compound  symmetry  method  remark  E − E(P41) [meV atom⁻¹]
Te  P2_1  HSE06+D3(BJ)  doubtful: it includes the strain energy of another functional's geometry  40.18